Computed values

According to HSE06 on r2SCAN geometries, the O atom (of those within 4 Å) whose 1s level changes most at an O vacancy (charge 0) in amorphous InGaZnO_x (In/Ga/Zn molar ratio 1/1/2) (remark: such values missed their lab check; a learned potential made the glass; some sites may ionize in a larger cell; some sites aren't minima in HSE06; some sites include a lasting rearrangement of the glass) has a size of the quadrupole coupling C_Q of ¹⁷O (mean over the 3 sites where it's bonded to 1 In, 1 Ga and 1 Zn) of 5.32 MHz and a size of the quadrupole coupling C_Q of ¹⁷O (mean over the 7 sites where it's bonded to 1 In, 1 Ga and 2 Zn) of 2.99 MHz.
At the harmonic transition-state theory on rev-vdW-DF2 level, the reaction N2H4* → NH2NH* + H* on Ir(111) precovered with 2.5 Me-amd per nm² (1.61 nm² cell, Me-amd: N,N'-dimethylacetamidinate) (remark: this method missed its lab check on clean surfaces' barriers; any barrier to entering the layer is left out) shows a log10 of the reaction probability per collision from the gas (300 °C, if the layer doesn't block it) of 0.0.
According to DD-r2SCAN, a complex of an arsenic-for-silicon substitution and a zirconium-for-silicon substitution in α-quartz silicon dioxide (spin state with total moment 0 μB for defect charge +1 and 1 μB for defect charge 0) (remark: one charge is never the lowest (negative U); one vibration describes it poorly; such values missed their lab check) has a Huang Rhys factor (charge +1, from the geometry of charge 0) of 130, an effective phonon energy (charge +1, along the +1/0 configuration coordinate) of 24 meV, a Huang Rhys factor (charge 0, from the geometry of charge +1) of 110, an effective phonon energy (charge 0, along the +1/0 configuration coordinate) of 27 meV and an emission width at 0 K (hole capture at charge 0) of 0.68 eV.
At the HISS level, near-interface V_O, monoclinic HfO2(001) on amorphous SiO2 (z = 6.2 Å into amorphous SiO2, with z = 0 at interface 1) (remark: one site in one model; shallow levels aren't counted; includes a wider rearrangement of the stack) shows a stable charge with the Fermi level at the VBM of monoclinic HfO2 of 2 e and a stable charge with the Fermi level at the CBM of monoclinic HfO2 of 0.00 e.
According to LAK on r2SCAN geometries, an O atom (bonded to 3 Ga; 2.66 Å from the defect) at an O vacancy with two H 4.0 and 5.8 Å away (charge +2; as one H on metal and a hydroxyl; the missing O was bonded to 3 Ga; the metals nearest to the vacant site are Ga at 2.1 Å, Ga at 2.2 Å, Ga at 2.6 Å, Ga at 2.8 Å and Ga at 3.0 Å) in amorphous In-Ga oxide (In:Ga = 1:5) (remark: such values missed their lab check; a learned potential made the glass; includes a lasting rearrangement of the glass) has a quadrupole coupling C_Q of ¹⁷O of 5.63 MHz.
At the DD-PBE0 level, an O vacancy in amorphous In-Zn oxide (In:Zn = 1:2) (156-atom sample no. 5, Fermi level at the conduction band minimum, against ½O2) (remark: a learned potential made the glass; not checked against measurements) shows a formation energy at the most stable site (charge +2) of 2.13 eV.
At the ωB97X-D3(BJ) level, gaseous V(NtBu)F3 (name: (tert-butylimido)trifluorovanadium) shows a zero-point energy of 3.676 eV.
According to RPBE, oxygen impurity at the CSL Σ5 (310)[001] symmetric tilt boundary in fcc gold (Γ = 1/0.54 atoms/nm²) (remark: only its sign in r2SCAN was checked against measurements; may depend strongly on the coverage) has a Rice-Wang change in the work of separation per solute atom (negative if embrittling) (solute at its most stable site on either fracture surface) of -0.84 eV.
According to RPBE//r2SCAN+rVV10, the removal of one surface atom as RuO4(g) on initially clean RuAl(110) after adsorption of 12.0 O atoms per nm² (in-plane supercell area: 1.00 nm2) (remark: not checked against measurements; a rebuilt layer, which a real surface needn't reach; an upper bound; r2SCAN+rVV10's magnetism here may be an artefact) has a removal energy (at the easiest site found, with any ligands taken from the surface) of 16.61 eV.
At the PBEsol on HSE06 geometries level, a complex of a scandium-for-zirconium substitution and a tantalum-for-zirconium substitution in m-zirconium oxide (charge -1, spin 1/2, about C1 symmetry, nucleus: Zr with 7 O at 2.05 to 2.28 Å, 3.45 Å from the atom with the most spin) (remark: hardly checked against measurements for such a metal; the isotropic part lacks core polarization) shows an axial ⁹¹Zr hyperfine coupling b (A∥ = a + 2b) of 0.75 MHz.
According to HISS, substitutional N on the O site near the interface of Al2O3 on Al0.25Ga0.75N(0001) (2.9 Å inside the a-Al2O3 layer, measured from interface 2 with the N-face (000-1) of Al0.25Ga0.75N, site bonded to 3 Al atoms) (remark: one site in one model; includes a wider rearrangement of the stack; not converged with the cell's size; its depth differs with its charge; the same calculation in HSE06 missed its lab check) has a transition level above valence band of Al0.25Ga0.75N (+3/+2) of 0.90 eV.
According to rev-vdW-DF2, the elementary step CH3CH2I* → CH2CH2I* + H* on Cl-covered Mo(110) with 8.9 preadsorbed Cl atoms per nm² (periodic surface cell of 1.12 square nanometres) (remark: this method missed its lab check on clean surfaces' barriers; the barrier may be too high, as the path starts above the reactants' lowest state; the layer rearranges into a higher form than its reference, and a lower one may exist) has an activation barrier from the adsorbed reactant of 1.73 eV and an energy of the transition state relative to the gas-phase reactant of 1.41 eV.
According to r2SCAN, an O atom (bonded to 3 Ga; to 3 Ga and 1 Zn without the defect; 2.41 Å from the defect) at interstitial H (charge +1; as a hydroxyl; nearest metals Ga at 2.4 Å, Ga at 2.4 Å, Zn at 2.4 Å, Ga at 2.8 Å and Zn at 3.1 Å) in amorphous InGaZnO_x (In/Ga/Zn molar ratio 1/4/1) (remark: not checked against measurements; a learned potential made the glass; without the cell's charged background, about 0.2 eV higher per unit of positive charge; with the core hole its sign may differ) has an initial-state O 1s binding-energy shift (relative to its element's mean in the defect-free film) of -0.25 eV and an initial-state O 1s binding-energy shift (relative to the same atom without the defect) of -0.09 eV.
According to DD-r2SCAN, Hf on In's site next to a vacancy of O in bixbyite In2O3 (Ia-3) (on the In site with 6 O neighbours at a mean 2.19 Å, net spin 1 μB at charge +2 and 0 μB at charge +1) (remark: the pair isn't bound at some charges; the host also self-traps holes; from an extrapolated curve; such barriers missed their lab check, and real ones can be far lower) has a Marcus capture barrier (hole capture at charge +1) of 1.69 eV.
At the RPBE//r2SCAN+rVV10 level, the etch reaction LaCl3(s) + 3 C2H6(g) → La(C2H5)3(g) + 3 HCl(g) of crystalline LaCl3 (P63/m) (remark: only r2SCAN+rVV10 has a lab check's verdict) shows an overall reaction energy per atom removed of 9.64 eV.
At the HSE06 on r2SCAN geometries level, an O atom (bonded to 2 In and 1 Ga; 2.99 Å from the defect) at an O vacancy (charge +2; the missing O was bonded to 1 In, 1 Ga and 1 Zn; nearest metals Zn at 1.7 Å, Ga at 1.9 Å, In at 2.3 Å, Ga at 3.5 Å and Ga at 3.8 Å) in amorphous InGaZnO_x (In/Ga/Zn molar ratio 2/3/1) (remark: such values missed their lab check; a learned potential made the glass) shows a quadrupole coupling C_Q of ¹⁷O of 3.51 MHz.
According to r2SCAN+rVV10, a bismuth-for-selenium substitution in alpha-germanium monoselenide (Pnma, #62) has a Bader charge of the Bi atom (defect charge +1) of 0.24 e and a Bader charge of the Bi atom (defect charge -1) of -0.11 e.
At the RPBE level, Cl at the coincidence interface of Ru(0001) with O-terminated α-quartz SiO2(0001) (one solute atom per 0.82 nm², matched at 13:4 surface cells, rotated by 13.9°, SiO2 strained by -0.9% and -0.9%) (remark: not checked against measurements; an idealized interface, with no sites tried inside the SiO2; a lower, rearranged form isn't counted; may depend strongly on the coverage) shows a segregation energy from a substitutional site in bulk Ru (negative if bound) (most stable site) of -3.19 eV.
At the RPBE//rev-vdW-DF2 level, the reaction Hf(CH3O)(MeCp)2* → Hf(CH3O)(MeCp)* + (MeCp)* on Si-terminated HfSi(210) (axes b < c < a) (remark: DFT didn't follow the whole path) shows an activation barrier from the adsorbed reactant of 0.74 eV.
According to r2SCAN+rVV10, a surface Al atom (bonded to H and 3 N; 0.1 Å above the adsorbate-free surface's top heavy atom) beside reacted SiH3(NMe2) (split into C2H8NSi (on Al and N) and H (on Al)) on bare, unpassivated (10-10) AlN (coverage = 1.08/nm2) (remark: other products may be lower) has a bond length Al-H of 1.61 Å, a shortest bond length Al-N of 1.88 Å and a longest bond length Al-N of 1.97 Å.
According to r2SCAN, an added Pd atom in a-Si3N4 (net charge +1, mean of per-cell minimum-energy sites) (remark: this method missed its lab check; a learned potential made the glass; the guest binds to a flaw of the glass in some cells) has a distance from Pd to its nearest atom of 2.09 Å.
At the r2SCAN level, Ge2 Pt3 (Cmcm, #63) (remark: not checked against measurements; the lattice has imaginary phonons at 295 K in one or more functionals) shows a ballistic conductance per area (across the (111) plane) of 0.679 ×10¹⁵ S/m² and a ballistic conductance per area (mean over all planes) of 0.576 ×10¹⁵ S/m².
According to r2SCAN with HSE06 band edges, interstitial Pd in WO3 (P21/c) (remark: a lower state may be missing; less sure for a partly filled d or f shell; the host's gap is unsure) has a transition level above valence band (+2/+1) of 2.31 eV and a transition level below conduction band (+2/+1) of 0.79 eV.
According to r2SCAN, Ge on W's site in WC (P-6m2) (rich limits set by the pure elements or spontaneous vacancies, ignoring other compounds) (remark: not checked against measurements) has a solution energy (W-rich, Ge from bulk Ge) of 5.70 eV and a solution energy (C-rich, Ge from bulk Ge) of 5.24 eV.
At the r2SCAN with semicore states level, an O atom (bonded to 2 In and 1 Zn at 1.92 to 2.11 Å) in amorphous In-Ga-Zn oxide (In:Ga:Zn = 2:1:3) (defect-free, quenched sample 3) (remark: such values missed their lab check; a learned potential made the glass) shows a quadrupole coupling C_Q of ¹⁷O of 5.59 MHz.
At the PBE0-D3(BJ)//ωB97X-D3(BJ) level, the gas-phase silylation VCl4 + SiHCl3 → V(SiCl3)Cl3 + HCl (remark: not checked against measurements) shows a reaction enthalpy at 298 K of 98.7 kJ/mol.
At the PBEsol on r2SCAN+rVV10 geometries level, the Ru/o-HfO2/Ru stack in short circuit ((111)-oriented Pca2_1 film, (0001)-oriented metal) (6 cation planes thick, hcp Ru strained to fit the film, abrupt single-domain model, polarization counted from cubic fluorite, with 1 O added for each outermost cation at its top interface, at the top electrode) (remark: the same calculation in r2SCAN+rVV10 missed its lab check; includes any change in the interface's bonding) shows a change in the electron barrier on polarization switching (pointing away from the electrode minus toward it) of -0.07 eV.
At the r2SCAN level, an In atom (bonded to 5 O and 1 H; to 6 O without the defect; 1.99 Å from the defect) at an O vacancy holding two H (charge 0; as two H on metals; the missing O was bonded to 2 In, 1 Ga and 1 Zn; nearest metals Zn at 2.1 Å, Ga at 2.1 Å, In at 2.2 Å, In at 2.3 Å and In at 3.4 Å) in amorphous InGaZnO_x (In/Ga/Zn molar ratio 5/1/3) (remark: not checked against measurements; a learned potential made the glass; with the core hole its sign may differ) shows an initial-state In 1s binding-energy shift (relative to its element's mean in the defect-free film) of -0.27 eV and an initial-state In 1s binding-energy shift (relative to the same atom without the defect) of 0.07 eV.
According to HISS, N on Ge's site near the interface of GeO2 on Ge(001) (4.0 Å into the Ge from interface 1) (remark: one site in one model; the same calculation in HSE06 missed its lab check) has a transition level above valence band of Ge (0/-1) of 0.26 eV.
According to r2SCAN+rVV10, Nb adatom on a free-standing 1T-SnS2 monolayer containing a single top-layer S vacancy (relaxed adsorption geometry, approach from above) (remark: this method missed its lab check) has a height above the sheet's mid-plane of 2.06 Å.
According to RPBE//rev-vdW-DF2, the reaction 2 Ni(iPr-dad)2(g) + SiCl4(g) → Ni2Si(s) + 2 iPr-dad(g) + 6 C2H4(g) + 4 HCN(g) + 4 HCl(g) (iPr-dad: 1,4-diisopropyl-1,4-diazabutadiene) (remark: this method missed its lab check, putting depositions too far uphill) has an electronic reaction energy of 8.75 eV, a reaction free energy with each gas at 1 bar (200 °C) of -2.94 eV, a reaction free energy with each gas at 1 bar (300 °C) of -5.09 eV and a reaction free energy with each gas at 1 bar (400 °C) of -7.24 eV.
At the r2SCAN level, an O atom (bonded to 1 In, 1 Ga and 2 Zn; 2.87 Å from the defect) at an O vacancy holding one H (charge -1; as H on metal; the missing O was bonded to 1 In, 1 Ga and 2 Zn; nearest metals Ga at 1.7 Å, Zn at 1.9 Å, In at 2.1 Å, Zn at 2.2 Å and Zn at 3.4 Å) in amorphous phase of InGaZnO4 (270 K/ps quench) (remark: not checked against measurements; a learned potential made the glass; metals trap two of the electrons, and in HSE06 such forms are almost never as stable as charge +1; without the cell's charged background, about 0.2 eV higher per unit of positive charge; with the core hole its sign may differ) shows an initial-state O 1s binding-energy shift (relative to its element's mean in the defect-free film) of 0.22 eV and an initial-state O 1s binding-energy shift (relative to the same atom without the defect) of -0.14 eV.